Simulation summary

Formula	Space group	System	Functional	Result
Ti4MoBi	C2/m	Pb substituting for Bi, 1 in 6	HSE06 hybrid DFT	density of states within about 0.4 eV of the Fermi level 0.508 states/eV per atom
monoclinic CGe₇Si₅Sn₃	Cm	neutral Si vacancy defect (VSi) (site 3 of 5), cell size N_atoms = 48	r2SCAN meta-GGA	density of states within about 0.4 eV of the Fermi level 0.155 states/eV per atom
Ir6Zn5Ge	Cmmm	neutral Ge-on-Zn antisite (site 3 of 3), 36-atom cell	rev-vdW-DF2	density of states within about 0.4 eV of the Fermi level 0.353 states/eV per atom
orthorhombic Cr₃Ta₄	Cmmm	-	AM05	density of states within about 0.4 eV of the Fermi level 0.865 states/eV per atom
hexagonal Ni₇Sn	P6̄m2	-	DFT (PBEsol)	density of states within about 0.4 eV of the Fermi level 1.437 states/eV per atom; spin polarisation near the Fermi level -37.27 %; largest spin moment on one atom 0.576 μB
hexagonal BiN₂Sc₄Sn	P6̄m2	neutral Sn-on-Sc antisite defect (SnSc) (site 1 of 2), cell size N_atoms = 32	DFT (PBEsol)	density of states within about 0.4 eV of the Fermi level 0.412 states/eV per atom
WTi2C2Si	P63/mmc	Sb substituting for Si, 1 in 8	OFR2	density of states within about 0.4 eV of the Fermi level 0.472 states/eV per atom
In6Ga	C2/m	-	r2SCAN meta-GGA	density of states within about 0.4 eV of the Fermi level 0.446 states/eV per atom